First-principles data

r²SCAN on HSE06 geometries predicts that a substitutional niobium impurity at the gallium site (Nb_Ga) in GaN (charge 0, spin 1, about C3v symmetry, nucleus: Ga with 4 N at 1.94 to 1.97 Å, 3.09 Å from the atom with the most spin, mean of 3 alike) (remark: the isotropic part lacks core polarization; in a test radical the isotropic part was over 25% off the all-electron value) has an isotropic ⁶⁹Ga hyperfine coupling a of 67.4 MHz and an axial ⁶⁹Ga hyperfine coupling b (A∥ = a + 2b) of 1.60 MHz.